## In5P3Sb2 in Imm2, #44
r²SCAN results
remark: without LO-TO splitting
highest phonon wavenumber at q = 0 (without LO–TO splitting): 326 cm-1

## Ga5PAs4 in I-4
LDA results
remark: without LO-TO splitting
highest phonon wavenumber at q = 0 (without LO–TO splitting): 359 cm-1

## CsAgH2I4 in I422
PBEsol results
remark: without LO-TO splitting
highest phonon wavenumber at q = 0 (without LO–TO splitting): 833 cm-1

## stannite Cu2CdSiTe4 in I-42m, +3% biaxial strain in the (110) plane, other dimensions held
SevenNet-l3i5+D3(BJ) (machine-learned potential) results
remark: without LO-TO splitting
highest phonon wavenumber at q = 0 (without LO–TO splitting): 325 cm-1